Computed values

A neutral Cu interstitial in BaP2O4H4 [Ccce] (44-atom cell) was studied in MS-B86bl, where its calculated maximum gap around the Fermi energy equals 1.937 eV and its calculated energy of the lowest unoccupied state relative to the highest occupied state equals 0.843 eV.